Simulation summary

Calculations on a neutral Pb-on-Hg antisite defect in PbHgSTe (space group R3m, #160) (32-atom cell, from the pure elements) with DFT (LDA) yield a formation energy E$_f$ of 0.12 eV.

With DFT-PBE, we obtain for the (11-20) surface of InAl2AsSb2 (space group P3m1) (8.7 Å film) a γ$_{surf}$ of 0.40 J m⁻².

Calculations on a neutral Zn-on-Mg antisite defect (site 2 of 2) in MgCdZnTe$_3$ (space group P3m1, #156) (48-atom cell, from the pure elements) with DFT-r2SCAN yield a formation energy E$_f$ of 1.06 eV.

Calculations on a Fe-for-Ga substitution (next to 1 As and 3 Sb) in Ga$_2$AlAs$_2$Sb (space group P3m1, #156) (1 in 8) with HSEsol (remark: doubtful: the k-mesh, or the interpolation on it, may be too coarse) yield a total magnetization of the cell of 3 μB and a max. atomic spin moment m$_s$ of 3.176 μB.

Calculations on a Bi-for-S substitution (next to 3 Ti) in TiSnS$_4$ (space group P-3m1, #164) (under -1.2% of biaxial strain in the (0001) plane, 1 in 16) with DFT-PBE (remark: doubtful) yield a total magnetization of the cell of 0.001 μB and a max. atomic spin moment m$_s$ of 0.000 μB.

With DFT-PBEsol, we obtain for LaSi$_2$TaO$_8$ (space group I-4m2, #119) (remark: doubtful) a directional harmonic mean hole mass ⟨1/m$_h$*⟩⁻¹ of 1.226 m_0.

Calculations on a neutral Si-on-Os antisite defect (13-fold site) in OsSi (space group R3, #146) (under +1% of biaxial strain in the (111) plane, 32-atom cell, Si-rich) with DFT-PBE (remark: doubtful: it includes the strain energy of another functional's geometry) yield a formation energy E$_f$ of 1.67 eV.

With WC, we obtain for the (010) surface of orthorhombic ZnSb (space group Pbca) (7.7 Å film) a VBM depth below vacuum of 4.48 eV.

With DFT (LDA), we obtain for a 2D sheet of MgSn$_5$O$_6$ (space group Cm, #8) (2 layers) a computed E$_g$ (direct) of 1.537 eV.

With DFT-r2SCAN, we obtain for the (11-20) surface of Sn3CGe2 (space group P3m1) (6.2 Å film) a γ$_{surf}$ of 0.47 J m⁻².

With WC, we obtain for the hcp Pb (0001) surface (space group P6$_3$/mmc, #194) (11.7 Å film) a γ$_{surf}$ of 0.39 J m⁻². Measurements on Pb (Fm-3m) find a mean surface energy of 0.56 J/m² (generally measured just below the melting point).

Calculations on the OI-HfO$_2$ (001) surface (10.1 Å film) with HSE06@PBE yield a VBM depth below vacuum of 8.37 eV.

Calculations on the (111) face of awaruite (Ni$_3$Fe) (4.0 Å film) with DFT-PBEsol (remark: doubtful) yield a degree of spin polarisation around E$_F$ of -74.09 %.

Calculations on the CoAl (11-20) surface (space group R-3m, #166) (8.1 Å film) with DFT-PBE yield a mean distance to the closest neighbouring atom of 2.438 Å, a film thickness measured between the outermost atomic centers of 6.936 Å and a minimum nearest-neighbour distance of 2.351 Å.

With DFT-PBEsol, we obtain for the Sn$_7$S$_2$Se$_5$ (110) surface (space group C2/m, #12) (8.1 Å film) a γ$_{surf}$ of 0.35 J m⁻².

Calculations on a Sn-for-Sb substitution in breithauptite (NiSb) (1 in 16) with optB88-vdW (remark: doubtful: it includes the strain energy of another functional's geometry) yield a ΔE$_{sub}$ of -0.18 eV.

Calculations on a neutral single vacancy (site 1 of 2) in dhcp Al (36-atom cell, from the pure elements) with LAK (remark: doubtful: it includes the strain energy of another functional's geometry) yield a formation energy E$_f$ of 0.89 eV.

Calculations on a Ge-for-Bi substitution in K$_2$AgBi (space group Cmcm, #63) (25% Ge) with DFT-PBE yield a length of lattice vector a of 10.61 Å, a lattice constant b of 8.419 Å, a cell length c of 6.459 Å, an average distance from the dopant site to its 2 nearest neighbors of 2.583 Å and a relative variation of the volume per atom of -2.651 %.

Calculations on the (11-20) surface of Mg2SSe (space group R-3m) (7.5 Å film) with DFT-PBE yield an electron affinity (EA) of 3.58 eV.

With r2SCAN+rVV10, we obtain for SrPdPt (space group Imma, #74) (remark: doubtful: it includes the strain energy of another functional's geometry) a ΔE$_f$ of -0.81 eV per atom.

With DFT-PBE, we obtain for a (101)-cut slab of Hf$_2$Si (about 10 Å thick, with Ge for the outermost Si) an electronic density of states near the Fermi level (within about 0.2 eV) of 0.597 states/eV per atom.

With optB88-vdW, we obtain for a neutral Se-on-Sb antisite defect in a sheet of ScSbSeTe$_2$ (35-atom cell) a computed max. energy gap near E$_F$ of 0.701 eV and a computed energy gap between occupied and unoccupied states of 0.000 eV.

Calculations on Sn substituting for Sb (4-fold site) in In3GaAs2Sb2 (space group Pm) (12.5% Sn) with DFT-PBEsol yield an electronic density of states near the Fermi level (within about 0.4 eV) of 0.382 states/eV per atom.

With SevenNet-0 (machine-learned potential), we obtain for neutral H at an interstitial site in antifluorite Li$_2$S (48-atom cell, S-rich) a formation energy E$_f$ of 1.39 eV.